At the HSE06 level, Ag4Ir3BS8O32 (C2/m) shows a calculated band gap including spin-orbit coupling of 3.72 eV, a volumetric mass density of 4.89 g/cm^3 and a ΔE vs. competing phases of 92 meV per atom.
At the r²SCANh level, Cu16Zn7BeGe8S32 (P-42m) shows a calculated band gap including spin-orbit coupling of 1.52 eV, a volumetric mass density of 4.37 g/cm^3 and a ΔE vs. competing phases of 6 meV per atom.
According to HSE06, YAl7C32N16H32Br24 (C2) has a calculated band gap including spin-orbit coupling of 3.47 eV.
At the r²SCANh level, Ca16HfGe15N32 (I-4) shows a calculated band gap including spin-orbit coupling of 4.09 eV, a volumetric mass density of 4.61 g/cm^3 and a ΔE vs. competing phases of 31 meV per atom.
At the r²SCANh level, MgZn7Ta8O28 (C2) shows a calculated band gap including spin-orbit coupling of 4.85 eV, a volumetric mass density of 7.03 g/cm^3 and a ΔE vs. competing phases of 91 meV per atom.
At the r²SCANh level, Sc16W16PN47 (P1) shows a calculated band gap including spin-orbit coupling of 1.50 eV, a volumetric mass density of 7.69 g/cm^3 and a ΔE vs. competing phases of 121 meV per atom.
At the HSEsol level, Ba16ThTi7Se32 (Cm) shows a calculated band gap including spin-orbit coupling of 2.41 eV, a volumetric mass density of 5.03 g/cm^3 and a ΔE vs. competing phases of 44 meV per atom.
According to B3LYP, La16Bi15GaO48 (R3) has a calculated band gap including spin-orbit coupling of 4.05 eV, a volumetric mass density of 6.39 g/cm^3 and a ΔE vs. competing phases of 119 meV per atom.
At the HSE06 level, BaSr11Lu24O48 (Imm2) shows a calculated band gap including spin-orbit coupling of 4.66 eV.
According to HSE06+D3, LaSc15In16S48 (P1) has a calculated band gap including spin-orbit coupling of 2.63 eV, a volumetric mass density of 3.84 g/cm^3 and a ΔE vs. competing phases of 62 meV per atom.
According to B3LYP, InGa3Al8P12 (P1) has a calculated band gap including spin-orbit coupling of 2.95 eV, a volumetric mass density of 2.94 g/cm^3 and a ΔE vs. competing phases of 8 meV per atom.
According to r²SCANh, PbHg7Zn24S32 (Cm) has a calculated band gap including spin-orbit coupling of 1.98 eV, a volumetric mass density of 5.15 g/cm^3 and a ΔE vs. competing phases of 29 meV per atom.
According to HSE06, Mg32Nb15SbO72 (P3) has a calculated band gap including spin-orbit coupling of 5.27 eV.
According to HSE06 (with r²SCAN's spin-orbit coupling added), MgHgTe2 (R3m) (gap: HSE06, wavelength: 589, thickness: 500) has a calculated band gap including spin-orbit coupling of 0.79 eV and a calculated offset of the smallest direct gap above the band gap in the presence of spin-orbit interaction of 0.00 eV.
At the r²SCANh level, PbMg11Zn24O36 (Fmm2) shows a calculated band gap including spin-orbit coupling of 2.10 eV, a volumetric mass density of 5.07 g/cm^3 and a ΔE vs. competing phases of 66 meV per atom.
According to r²SCANh, SrCa7Ta12O38 (R3) has a calculated band gap including spin-orbit coupling of 4.20 eV, a volumetric mass density of 6.54 g/cm^3 and a ΔE vs. competing phases of 115 meV per atom.
According to r²SCANh, Pb8Zr4Ti3GeO24 (I4mm) has a calculated band gap including spin-orbit coupling of 3.19 eV, a volumetric mass density of 8.22 g/cm^3 and a ΔE vs. competing phases of 47 meV per atom.
According to r²SCANh, Tl8Ti8W7TeO40F8 (C2) has a calculated band gap including spin-orbit coupling of 4.02 eV, a volumetric mass density of 6.52 g/cm^3 and a ΔE vs. competing phases of 22 meV per atom.
According to HSEsol, Cs16MgHg7I8Br24 (Cm) has a calculated band gap including spin-orbit coupling of 3.41 eV, a volumetric mass density of 4.51 g/cm^3 and a ΔE vs. competing phases of 11 meV per atom.
At the HSE06 level, Ca16BiAl23O52 (I-4) shows a calculated band gap including spin-orbit coupling of 3.84 eV.
According to r²SCANh, Cu8InGa7O16 (C2/m) has a calculated band gap including spin-orbit coupling of 2.03 eV, a volumetric mass density of 6.37 g/cm^3 and a ΔE vs. competing phases of 14 meV per atom.
At the HSE06 level, InGa7Sb8 (F-43m) shows a calculated band gap including spin-orbit coupling of 0.37 eV.
At the HSE06 level, La8LuSc7O24 (P-1) shows a calculated band gap including spin-orbit coupling of 5.86 eV, a volumetric mass density of 6.14 g/cm^3 and a ΔE vs. competing phases of 5 meV per atom.
At the B3LYP level, AgCu15Al16Se24S8 (P1) shows a calculated band gap including spin-orbit coupling of 2.60 eV, a volumetric mass density of 4.26 g/cm^3 and a ΔE vs. competing phases of 8 meV per atom.